## niobium cluster (n = 4) on a monolayer MoSe2 support, lowest-energy structure found, unreacted with the surface
GGA-PBEsol results
remark: the same calculation in r2SCAN+rVV10 missed its lab check; rests on an intact structure that is metastable against reacting with the surface
energy to split into adsorbed clusters of 2 and 2 atoms: 3.88 eV